Computed values

crystal	symmetry	system	theory	ionisation energy [eV]
GaAl2As3	P3m1	(11-20) surface, slab thickness = 8.0 Å	PBEsol	5.26
β-TaNO	P21/c	(0 0 1) surface, slab thickness = 10.3 Å	PBE	6.92